Calculations on RhAl (space group Pm-3m) (in tension along [110], other stresses relaxed) with RPBE (remark: not checked against measurements; in r2SCAN an instability sets in before the peak) yield an engineering strain corresponding to the ideal tensile strength of 22.5 %.
Calculations on ZrO2 (zirconium oxide) (space group P21/c) (monoclinic baddeleyite phase, a < b < c, β = 99°, [010] tension, all other stress components relaxed) with PBEsol (remark: not checked against measurements; the functionals may not fail in the same way) yield an engineering strain corresponding to the ideal tensile strength of 11.2 %.
Calculations on TiSi2 (titanium silicide) (space group P6222) (C40 crystal, stretched in the [0001] direction, cell otherwise free to relax) with PBEsol (remark: not checked against measurements; in r2SCAN an instability sets in before the peak) yield an engineering strain corresponding to the ideal tensile strength of 20 %.
With RPBE, we obtain for BeO (beryllium oxide) (space group P63mc) (wurtzite phase, under uniaxial tensile stress in the [2-1-10] direction) (remark: not checked against measurements; in r2SCAN an instability sets in before the peak) an engineering strain corresponding to the ideal tensile strength of 25 %.
Calculations on AlN (space group F-43m) (in tension along [110], other stresses relaxed) with RPBE (remark: not checked against measurements) yield an engineering strain corresponding to the ideal tensile strength of 19.3 %.
With PBEsol, we obtain for ZnS (zinc sulfide) (space group P63mc) (wurtzite phase, under uniaxial tensile stress in the [10-10] direction) (remark: not checked against measurements) an engineering strain corresponding to the ideal tensile strength of 16.9 %.
With RPBE, we obtain for LiF (lithium fluoride) (space group Fm-3m) (under uniaxial tension along [110], all other stress components relaxed) (remark: not checked against measurements; in r2SCAN an instability sets in before the peak) an engineering strain corresponding to the ideal tensile strength of 22.5 %.